Within DFT (r2SCAN), ScCo [Pm-3m] is found to have a ρ of 5.59 g/cm3, a signed distance to the hull of all other phases (positive above) of -79 meV per atom, a cohesion energy of 4.66 eV per atom and a density of states at the Fermi level of 0.29 per eV per atom.
orthorhombic CdCu$_{2}$Te$_{4}$Zn [Pmn2$_{1}$] was studied in DFT (r2SCAN), where its ρ equals 6.03 g/cm3, its signed distance to the hull of all other phases (positive above) equals 72 meV per atom, its cohesion energy equals 2.68 eV per atom and its density of states at the Fermi level equals 0.61 per eV per atom.
Within DFT (r2SCAN), hexagonal AsNi$_{2}$Se [P-6m2] is found to have a ρ of 7.67 g/cm3, a signed distance to the hull of all other phases (positive above) of 64 meV per atom, a cohesion energy of 3.94 eV per atom and a density of states at the Fermi level of 0.64 per eV per atom.
Within r²SCAN+rVV10, MgHg2ZnSe4 [I-42m] is found to have a ρ of 6.33 g/cm3, a signed distance to the hull of all other phases (positive above) of 33 meV per atom and a cohesion energy of 2.64 eV per atom.
Within DFT (r2SCAN), AgGaSi2As2P2 [P-4] is found to have a ρ of 4.43 g/cm3 and a cohesion energy of 3.63 eV per atom.
Within DFT (r2SCAN), CsTi6Ge4Si2Te6 [Fmmm] is found to have a ρ of 5.08 g/cm3, a signed distance to the hull of all other phases (positive above) of 28 meV per atom, a cohesion energy of 4.25 eV per atom and a density of states at the Fermi level of 0.32 per eV per atom.
Within DFT (r2SCAN), trigonal Al$_{3}$Fe$_{2}$N$_{10}$Ti$_{5}$ [P3m1] is found to have a ρ of 4.74 g/cm3, a signed distance to the hull of all other phases (positive above) of 39 meV per atom, a cohesion energy of 6.04 eV per atom and a density of states at the Fermi level of 0.26 per eV per atom.
LuRuSi3 [P2/m] was studied in DFT (r2SCAN), where its ρ equals 7.08 g/cm3, its signed distance to the hull of all other phases (positive above) equals 87 meV per atom, its cohesion energy equals 5.52 eV per atom and its density of states at the Fermi level equals 0.32 per eV per atom.
monoclinic FMo$_{2}$O$_{3}$ [P2$_{1}$] was studied in DFT (r2SCAN), where its ρ equals 6.18 g/cm3, its signed distance to the hull of all other phases (positive above) equals 57 meV per atom and its cohesion energy equals 5.55 eV per atom.
orthorhombic HfO$_{6}$Ti$_{2}$ [Pbcn] was studied in DFT (r2SCAN), where its ρ equals 6.52 g/cm3, its signed distance to the hull of all other phases (positive above) equals 9 meV per atom and its cohesion energy equals 7.12 eV per atom.
trigonal indium monosulfide [P-3m1] was studied in r²SCAN+rVV10, where its ρ equals 4.63 g/cm3, its signed distance to the hull of all other phases (positive above) equals 20 meV per atom and its cohesion energy equals 3.55 eV per atom. Experimentally, InS (Pnnm) has a density of 5.18 g/cm³.
tetragonal Ca$_{3}$SiTa$_{2}$ [P4/nmm] was studied in DFT (r2SCAN), where its ρ equals 5.29 g/cm3, its signed distance to the hull of all other phases (positive above) equals 147 meV per atom, its cohesion energy equals 4.63 eV per atom and its density of states at the Fermi level equals 0.67 per eV per atom.
hexagonal NSc$_{2}$Y [P6$_{3}$/mmc] was studied in DFT (r2SCAN), where its ρ equals 4.03 g/cm3, its signed distance to the hull of all other phases (positive above) equals 115 meV per atom, its cohesion energy equals 5.23 eV per atom and its density of states at the Fermi level equals 0.45 per eV per atom.
Within r²SCAN+rVV10, HgGeSe3 [P2221] is found to have a ρ of 6.10 g/cm3, a signed distance to the hull of all other phases (positive above) of 23 meV per atom and a cohesion energy of 2.85 eV per atom.
triclinic NaO$_{8}$SbW$_{2}$ [P-1] was studied in r²SCAN+rVV10, where its ρ equals 6.59 g/cm3 and its cohesion energy equals 5.76 eV per atom.
Within rev-vdW-DF2, monoclinic F$_{6}$GeN$_{2}$O$_{8}$S$_{2}$ [C2/m] is found to have a ρ of 2.55 g/cm3 and a signed distance to the hull of all other phases (positive above) of 4 meV per atom.
Within r²SCAN+rVV10, monoclinic Ag$_{2}$HgO$_{2}$ [C2/m] is found to have a ρ of 8.72 g/cm3 and a cohesion energy of 2.76 eV per atom.
Within DFT-PBEsol, tetragonal AlHfZn$_{2}$ [P4/mmm] is found to have a ρ of 8.80 g/cm3, a signed distance to the hull of all other phases (positive above) of -14 meV per atom and a density of states at the Fermi level of 0.29 per eV per atom.
trigonal O$_{6}$SbScTi [P312] was studied in DFT (r2SCAN), where its ρ equals 5.02 g/cm3, its signed distance to the hull of all other phases (positive above) equals 58 meV per atom and its cohesion energy equals 5.90 eV per atom.
cubic Bi$_{3}$O$_{11}$Rh$_{3}$ [Pn-3] was studied in DFT-PBEsol, where its ρ equals 9.25 g/cm3, its signed distance to the hull of all other phases (positive above) equals -2 meV per atom and its density of states at the Fermi level equals 0.50 per eV per atom.
Within DFT (LDA), cubic tantalum trifluoride [Pm-3m] is found to have a ρ of 5.99 g/cm3, a signed distance to the hull of all other phases (positive above) of 488 meV per atom and a density of states at the Fermi level of 0.81 per eV per atom.
monoclinic SeTe$_{2}$ [C2] was studied in r²SCAN+D3, where its ρ equals 5.87 g/cm3 and its signed distance to the hull of all other phases (positive above) equals -8 meV per atom.
orthorhombic Br$_{12}$Cl$_{36}$Cs$_{15}$RbSn$_{8}$ [Pmm2] was studied in DFT (r2SCAN), where its ρ equals 3.67 g/cm3, its signed distance to the hull of all other phases (positive above) equals 4 meV per atom and its cohesion energy equals 3.09 eV per atom.
MnAlSi [I4mm] was studied in DFT (r2SCAN), where its ρ equals 5.13 g/cm3, its signed distance to the hull of all other phases (positive above) equals 30 meV per atom and its cohesion energy equals 4.12 eV per atom.
Within r²SCAN+rVV10, NaMgP7 [P213] is found to have a ρ of 2.42 g/cm3 and a cohesion energy of 3.37 eV per atom.
Within DFT (r2SCAN), orthorhombic CoCrMgS$_{4}$ [Imma] is found to have a ρ of 3.53 g/cm3, a signed distance to the hull of all other phases (positive above) of 62 meV per atom and a cohesion energy of 4.09 eV per atom.
rhombohedral Bi$_{3}$LiTe$_{2}$ [R-3m] was studied in r²SCAN+rVV10, where its ρ equals 7.66 g/cm3, its signed distance to the hull of all other phases (positive above) equals 28 meV per atom, its cohesion energy equals 2.76 eV per atom and its density of states at the Fermi level equals 0.03 per eV per atom.
Within DFT (r2SCAN), orthorhombic IrSiTa [Pnma] is found to have a ρ of 15.14 g/cm3, a signed distance to the hull of all other phases (positive above) of -172 meV per atom, a cohesion energy of 7.46 eV per atom and a density of states at the Fermi level of 0.17 per eV per atom.
orthorhombic GeRhSc [Pnma] was studied in DFT (r2SCAN), where its ρ equals 7.34 g/cm3, its signed distance to the hull of all other phases (positive above) equals -61 meV per atom, its cohesion energy equals 5.50 eV per atom and its density of states at the Fermi level equals 0.34 per eV per atom.
rhombohedral zinc silicate [R-3] was studied in DFT-PBEsol, where its ρ equals 4.25 g/cm3 and its signed distance to the hull of all other phases (positive above) equals -26 meV per atom. In the lab, Zn2SiO4 (R-3) shows a density of 4 g/cm³ (willemite).
Within DFT (r2SCAN), Li2HfV6N9 [P6322] is found to have a ρ of 6.58 g/cm3, a signed distance to the hull of all other phases (positive above) of 49 meV per atom, a cohesion energy of 5.75 eV per atom and a density of states at the Fermi level of 0.27 per eV per atom.
Within DFT (r2SCAN), trigonal S$_{3}$ScSn [P3$_{1}$12] is found to have a ρ of 3.56 g/cm3, a signed distance to the hull of all other phases (positive above) of 52 meV per atom and a cohesion energy of 4.52 eV per atom.